| Formula | Symmetry | Method | Remark | Result |
|---|---|---|---|---|
| Co-Ni-In compound Co₂Ni₃In | P3̄m1, #164 | r²SCAN | the magnetic order is undecided | net magnetization 0.9 μB per atom |
| lanthanum chromium arsenide (LaCr₃As₃) | Pnma, #62 | r2SCAN+rVV10 | - | V/N 20 Å³/atom |
| ScMoSbO6 | P-1 | r²SCAN | - | density 5.13 g/cc; decomposition energy (negative if stable) 17 meV atom⁻¹; cohesive energy 5.66 eV/atom |
| Ba5Zr2P3 | I4/mmm | r²SCAN | - | ΔH_f -0.9 eV/atom |